Computed values

At the r2SCAN level, HfTaSi2C4 in P3m1 shows a ΔH_f of -0.16 eV atom⁻¹.

According to PBEsol, Lu3PBi2 in P-3m1 (-2.25% biaxial strain in (0001), no Poisson relaxation) has a density of electronic states g(E) within roughly 0.2 eV on either side of the Fermi level of 0.265 states/eV per atom, an E(ε) − E(0) of 13.75 meV/atom and a direction-averaged in-plane stress σ_ip (positive for tension) of -3.814 GPa.

At the LDA level, Al5N3As2 in I4/mmm shows a density of electronic states g(E) within roughly 0.2 eV on either side of the Fermi level of 0.143 states/eV per atom.

According to HSE06, InGa4AlN6 in Pmm2 has a cell volume per atom of 11.8 A^3/atom.

According to r²SCAN+D3(BJ), BiS2 in C2/m (uniaxial strain ε = +0.8% along [001]) has a cell volume per atom of 24.1 A^3/atom.

According to PET-MAD-S 1.6+D3(BJ) (machine-learned potential), C18H14O2S2 in P-1 (at 4 GPa) (remark: without LO-TO splitting) has a highest phonon wavenumber at q = 0 (without LO–TO splitting) of 3236 1/cm.

At the r2SCAN level, SrCuSb in P63/mmc shows a cell volume per atom of 26.1 A^3/atom.

At the HSE06 level, Ta6MoW4Ir in Imm2 shows a cell volume per atom of 16.6 A^3/atom.